First-principles data

Formula & System & Method & Remark & Result \\
\hline
non-crystalline HfO$_{2}$ with 6.7 surface OH groups per square nanometer & reaction O-[C3H9Si]* + Hf(NO3)4 → O-Hf(NO3)3* + [C3H9Si]NO3 at a full inhibitor layer of (dimethylamino)trimethylsilane (bound by SiMe3(NMe2) + H* → SiC3H9* + C2H7N; 2.5 per nm²), slab cell with a surface area of 1.19 nm² & HSE06-D3(BJ)//r2SCAN+rVV10 & not checked against measurements; one patch of a glass that a learned potential made & energy of the transition state with respect to the separated reactants 1.52 eV; transition-state energy relative to the adsorbed state 2.21 eV; reaction energy from the separated reactants to the adsorbed products 0.07 eV; reaction energy from the separated reactants to the separated products -0.68 eV \\
clean W(110) & reaction AlMe2(OiPr) → AlC4H10O* + CH3* (AlMe2(OiPr) = isopropoxodimethylaluminium) at a full inhibitor layer of butanethiol (bound by BuSH → C4H9S* + ½ H2; 6.1 per nm²), less one molecule per cell,, slab cell with a surface area of 1.48 nm² & r2SCAN+rVV10 & not checked against measurements; the inhibitors move aside, over an unknown barrier; the reference layer relaxed to a lower form; the top may be a constrained point on the way into the layer & energy of the transition state with respect to the separated reactants 0.51 eV; shift of the transition-state energy by the inhibitor, inhibited less uninhibited surface, each at its best site 3.49 eV \\